First-principles data

Calculations on Sc3Ag2CsSe6 in C2/m, #12 with r2SCAN+rVV10 yield a number of electrons in occupied 5p states per Cs atom of 6.0, an occupied Cs 5p band center relative to the valence band maximum of -8.72 eV, a number of electrons in occupied 4d states per Ag atom of 9.8, an occupied Ag 4d band center relative to the valence band maximum of -3.95 eV, a number of electrons in occupied 3d states per Sc atom of 1.7 and a number of electrons in occupied 4p states per Se atom of 4.8. Calculations on Ag6(BO4)(SO4) in I41/amd with r2SCAN yield a number of electrons in occupied 2p states per O atom of 4.9 and a centre of gravity of the occupied O 2p states with respect to the Fermi energy of -4.41 eV. With r2SCAN, we obtain for Au4GaSn in C2/m a number of electrons in occupied 5d states per Au atom of 9.7, a centre of gravity of the occupied Au 5d states with respect to the Fermi energy of -4.68 eV, a number of electrons in occupied 4s states per Ga atom of 1.4, a centre of gravity of the occupied Ga 4s states with respect to the Fermi energy of -6.29 eV, a number of electrons in occupied 4p states per Ga atom of 2.3 and a centre of gravity of the occupied Ga 4p states with respect to the Fermi energy of -3.99 eV. With r2SCAN+rVV10, we obtain for K2TiI2Br4 in C2/m a number of electrons in occupied 4p states per Br atom of 5.4 and an occupied Br 4p band center relative to the valence band maximum of -1.91 eV. Calculations on Sn4La5 in C2/m, #12 with r2SCAN yield a number of electrons in occupied 5p states per Sn atom of 2.8 and a centre of gravity of the occupied Sn 5p states with respect to the Fermi energy of -1.91 eV. With r2SCAN+U, we obtain for Sr2LaMn2O7 in I4/mmm a number of electrons in occupied 5d states per La atom of 1.1, a centre of gravity of the occupied La 5d states with respect to the Fermi energy of -4.24 eV, a number of electrons in occupied 4f states per La atom of 0.2, a centre of gravity of the occupied La 4f states with respect to the Fermi energy of -3.24 eV, a number of electrons in occupied 3d states per Mn atom of 4.9 and a centre of gravity of the occupied Mn 3d states with respect to the Fermi energy of -4.76 eV. Calculations on Np2Tl2O7 in C2/m, #12 with r2SCAN+U yield a number of electrons in occupied 5f states per Np atom of 3.6, an occupied Np 5f band center relative to the valence band maximum of -1.72 eV, a number of electrons in occupied 2p states per O atom of 4.5 and an occupied O 2p band center relative to the valence band maximum of -2.60 eV. Calculations on Ni3Zr2Si in P6_3/mmc, #194 with r2SCAN yield a number of electrons in occupied 4d states per Zr atom of 3.2, a centre of gravity of the occupied Zr 4d states with respect to the Fermi energy of -2.67 eV, a number of electrons in occupied 3d states per Ni atom of 8.8, a centre of gravity of the occupied Ni 3d states with respect to the Fermi energy of -2.46 eV, a number of electrons in occupied 3p states per Si atom of 3.2 and a centre of gravity of the occupied Si 3p states with respect to the Fermi energy of -4.07 eV.